DFT results

Compound & Symmetry & Method & Largest spin moment within a sphere [μB] \\
\hline
tetragonal Rb₂MgNiF₆ & P4/mmm & r2SCAN+U & 1.76 \\
monoclinic Li₃Y₂PuSe₆ & C2/m & r²SCAN & 4.81 \\